TlY₇Sc₈O₃₂ (space group Cm) was studied in HSE06 hybrid DFT, where its theoretical electronic band gap equals 4.20 eV.
trisilicon tetranitride (space group C2/m) was studied in HSE06 hybrid DFT, where its theoretical electronic band gap equals 5.17 eV. In experiments on Si3N4 (amorphous), the band gap is 5.0 eV (approximate value).
Within HSE06 hybrid DFT, Ru₇AlInPr₁₆Na₇O₄₈ (space group P1̄) (remark: 4f levels left out) is found to have a theoretical electronic band gap of 2.52 eV.
WAcO₄Cl (space group C2/m) was studied in an optimally tuned hybrid with spin-orbit coupling, where its theoretical electronic band gap equals 7.04 eV.